Calculated properties

F occupying the oxygen site in amorphous 1:3:6 In-Ga-Zn oxide; HSE06 (relaxed in HSE06) (remark: a learned potential made the glass; not checked against measurements; some of the neutral vacancies are shallow in r2SCAN, and may ionise in a larger cell); standard deviation over sites of the Fermi level, counted upwards from the conduction band minimum, at which the ion takes two electrons and parts into a neutral O vacancy and a distant ion (charge +1) 0.24 eV